FeSc2SnO6 in P1 by r²SCAN+U → second-order elastic constant C$_{45}$ -5.6 GPa, second-order elastic constant C$_{46}$ -0.2 GPa, second-order elastic constant C$_{56}$ 5.8 GPa